We ran r2SCAN on a neutral gold-on-indium antisite defect (Au(In)) (site 2 of 3) in Pd4AuIn3 (space group P4/mmm) (relative to the pure elements, supercell of 32 atoms) (remark: doubtful) and found that its formation energy is 0.69 eV. When the (11-20) surface of Zr6AlO (space group R-3) (12.5 Å film) is calculated with r2SCAN+SOC (remark: doubtful: it includes the strain energy of another functional's geometry), the surface energy is 2.04 J/m². We ran r2SCAN on the (100) surface of SrAu2ZnGa (space group I-4m2) (12.9 Å film) and found that its density of states within about 0.2 eV of the Fermi level is 0.432 states/eV per atom. We ran PBEsol on a chlorine-on-tellurium substitution (Cl(Te)) in Cu2CdSnSe2Te2 (space group Fmm2) (1 of 8 replaced) and found that its density of states within about 0.4 eV of the Fermi level is 0.310 states/eV per atom. When a neutral barium vacancy (V(Ba)) (13-fold site) in Ba7Al4Ge9 (space group Fmm2) (40-atom supercell) is calculated with HISS, the density of states within about 0.4 eV of the Fermi level is 0.218 states/eV per atom. When a sheet of InGaTe2 is calculated with r2SCAN (remark: doubtful), the electron affinity is 3.95 eV. When the BaCu2P2(101) surface (space group I4/mmm) (11.3 Å thick film) is calculated with PBEsol, the work function is 4.55 eV. When the Li2CaBr4(110) surface (space group C2/m) (4.0 Å thick film) is calculated with r2SCAN, the surface energy is 0.23 J/m².